Calculations on a surface O atom (bonded to 2 Si; level with the surface's top heavy atom; one of 4 alike) of α-cristobalite SiO2(101) with 4.9 Si-H per nm² with PBEsol ΔSCF on r²SCAN+rVV10 geometries (remark: its lab check passed, but had no case like this) yield an E$_B$(O 1s) (E$_{vac}$ = 0, calibrated to one experimental line) of 537.81 eV and a XPS chemical shift of O 1s from the substrate component of 0.11 eV.